With rev-vdW-DF2//r2SCAN+rVV10, we obtain for an inhibitor layer of FC6H4NH2 (bound by FC6H4NH2 → C6H5NF* + H*, opening a bond of the surface) on methylated amorphous SiO2 (a model of SiOCH), with 2.8 Si-CH3 and 1.4 OH per nm² (1.45 nm² cell) (remark: r2SCAN+rVV10 missed its lab check on layers' densities and losses; one patch of a glass that a learned potential made; the slab may have a lower form; this layer may not form) a θ_sat, until sites run out or further molecules gain over 0.7 eV less than the first of 3.4 molecules per nm².